Simulation summary

| Crystal | Space group | Functional | Remark | Result |
|---|---|---|---|---|
| monoclinic TaGa | P2_1/m | r2SCAN | - | density of electronic states g(E) within roughly 0.4 eV on either side of the Fermi level 0.245 states/eV per atom; frequency of the highest optical mode at Γ in the computed cell 302.2 1/cm |
| tetragonal Pt4Pd6LiCu | I4/mmm | vdW-DF3-opt1 | - | density of electronic states g(E) within roughly 0.4 eV on either side of the Fermi level 1.280 states/eV per atom |
| cubic La3EuPo4 | Pm-3m | PBEsol | - | density of electronic states g(E) within roughly 0.4 eV on either side of the Fermi level 0.832 states/eV per atom; near-EF spin polarization 24.76 %; Hill shear modulus 22.11 GPa; Hill-averaged Young's modulus 57.83 GPa; frequency of the highest optical mode at Γ in the computed cell 133.2 1/cm; highest spin magnetic moment among all atomic sites 6.885 Bohr magnetons |
| AuPdSb | P213 | r2SCAN+rVV10 | doubtful | density of electronic states g(E) within roughly 0.4 eV on either side of the Fermi level 0.403 states/eV per atom |
| triclinic Mo4Cr | P-1 | HSE06 | - | density of electronic states g(E) within roughly 0.4 eV on either side of the Fermi level 0.491 states/eV per atom |
| tetragonal TiPd | P4/mmm | r2SCAN | - | density of electronic states g(E) within roughly 0.4 eV on either side of the Fermi level 1.220 states/eV per atom; frequency of the highest optical mode at Γ in the computed cell 254.0 1/cm |
| NiZnAl4 | I41/amd | HSE06 | - | density of electronic states g(E) within roughly 0.4 eV on either side of the Fermi level 0.256 states/eV per atom |
| orthorhombic K2EuCdBiSb | I2_12_12_1 | PBEsol | - | density of electronic states g(E) within roughly 0.4 eV on either side of the Fermi level 1.471 states/eV per atom; near-EF spin polarization 96.17 %; highest spin magnetic moment among all atomic sites 6.812 Bohr magnetons |
| tetragonal Ru2AlGe | P4/mmm | WC | - | density of electronic states g(E) within roughly 0.4 eV on either side of the Fermi level 0.494 states/eV per atom |
| WAl5 | R-3c | AM05 | - | density of electronic states g(E) within roughly 0.4 eV on either side of the Fermi level 0.271 states/eV per atom |
| tetragonal Y4Ir2AgAuC2 | I4/mmm | rMS-RPBEl | - | density of electronic states g(E) within roughly 0.4 eV on either side of the Fermi level 0.335 states/eV per atom |
| RhNiMgIn | Pmmm | r2SCAN | - | density of electronic states g(E) within roughly 0.4 eV on either side of the Fermi level 0.351 states/eV per atom; frequency of the highest optical mode at Γ in the computed cell 325.6 1/cm |
| orthorhombic Hf6ZnAg5 | Cmm2 | N12 | - | density of electronic states g(E) within roughly 0.4 eV on either side of the Fermi level 0.497 states/eV per atom |
| orthorhombic La3Y3Hg3Mg2Al | Imm2 | r2SCAN | - | density of electronic states g(E) within roughly 0.4 eV on either side of the Fermi level 0.824 states/eV per atom |
| VAl5 | P6322 | HSE06 | - | density of electronic states g(E) within roughly 0.4 eV on either side of the Fermi level 0.384 states/eV per atom |
| PdNi | R-3m | LDA (VWN) | - | density of electronic states g(E) within roughly 0.4 eV on either side of the Fermi level 1.591 states/eV per atom; near-EF spin polarization -55.90 %; highest spin magnetic moment among all atomic sites 0.815 Bohr magnetons |
| orthorhombic CrW3Si8 | C222 | r2SCAN | - | density of electronic states g(E) within roughly 0.4 eV on either side of the Fermi level 0.277 states/eV per atom; frequency of the highest optical mode at Γ in the computed cell 456.5 1/cm |
| monoclinic ordered Ta0.5Nb0.5Mo5 | C2/m | PBEsol | - | density of electronic states g(E) within roughly 0.4 eV on either side of the Fermi level 0.542 states/eV per atom; Hill shear modulus 117.3 GPa; Hill-averaged Young's modulus 306.9 GPa; frequency of the highest optical mode at Γ in the computed cell 273.6 1/cm; energy of mixing ΔE_mix (reference states: NbMo5 and TaMo5, both in space group Cmmm) 0.022 meV per atom; νH 0.308 |
| monoclinic Sc3Bi2S | C2/m | r2SCAN | - | density of electronic states g(E) within roughly 0.4 eV on either side of the Fermi level 0.431 states/eV per atom; frequency of the highest optical mode at Γ in the computed cell 276.1 1/cm |
| Cd2Y6Ga3Si | I4mm | r2SCAN+SOC | - | density of electronic states g(E) within roughly 0.4 eV on either side of the Fermi level 0.536 states/eV per atom |
| NiAs-type titanium monosulphide | - | HSE03 | - | density of electronic states g(E) within roughly 0.4 eV on either side of the Fermi level 0.408 states/eV per atom |
| monoclinic AgMnO2 | P2/c | r2SCAN | - | density of electronic states g(E) within roughly 0.4 eV on either side of the Fermi level 0.125 states/eV per atom; near-EF spin polarization 28.02 %; highest spin magnetic moment among all atomic sites 3.317 Bohr magnetons |
| rhombohedral GaAl6N3As4 | R3m | HLE17 | - | density of electronic states g(E) within roughly 0.4 eV on either side of the Fermi level 0.071 states/eV per atom |
| tetragonal Cu2PdSn | P4/mmm | mBEEF | - | density of electronic states g(E) within roughly 0.4 eV on either side of the Fermi level 0.363 states/eV per atom |
| hexagonal Ta2VN3 | P-62c | LDA | - | density of electronic states g(E) within roughly 0.4 eV on either side of the Fermi level 0.268 states/eV per atom |
| trigonal Ti4PtS5Se5 | P3m1 | rVV10 | - | density of electronic states g(E) within roughly 0.4 eV on either side of the Fermi level 0.368 states/eV per atom; Hill shear modulus 24.06 GPa; Hill-averaged Young's modulus 60.22 GPa; elastic stiffness coefficient c11 122.1 GPa; elastic stiffness coefficient c12 32.32 GPa; elastic stiffness coefficient c13 18.31 GPa |
| tetragonal Ta2Nb4MoW5 | I4/mmm | r2SCAN | - | density of electronic states g(E) within roughly 0.4 eV on either side of the Fermi level 0.723 states/eV per atom; frequency of the highest optical mode at Γ in the computed cell 246.5 1/cm; energy of mixing ΔE_mix (reference states: TaNb2Mo3 and TaNb2W3, both in space group P4/mmm) -0.258 meV per atom |
| orthorhombic GaAlNAs | Pmn2_1 | LAK | - | density of electronic states g(E) within roughly 0.4 eV on either side of the Fermi level 0.030 states/eV per atom |
| monoclinic BaSrLa2Au4Sn4 | C2/m | optB86b-vdW | - | density of electronic states g(E) within roughly 0.4 eV on either side of the Fermi level 0.480 states/eV per atom |
| Sc6AlGaN2 | Fm-3m | MS1 | - | density of electronic states g(E) within roughly 0.4 eV on either side of the Fermi level 0.443 states/eV per atom; energy of mixing ΔE_mix (reference states: Sc3GaN and Sc3AlN, both in space group Pm-3m) 0.489 meV per atom |
| ScPdNi4 | F-43m | r2SCAN | - | density of electronic states g(E) within roughly 0.4 eV on either side of the Fermi level 1.160 states/eV per atom |
| tetragonal LuScCu4O8 | I-4 | r2SCAN | - | density of electronic states g(E) within roughly 0.4 eV on either side of the Fermi level 0.247 states/eV per atom; near-EF spin polarization 89.70 %; frequency of the highest optical mode at Γ in the computed cell 661.9 1/cm; highest spin magnetic moment among all atomic sites 0.340 Bohr magnetons; energy of mixing ΔE_mix (reference states: ScCu2O4 and LuCu2O4, both in space group I41/a) 1.692 meV per atom |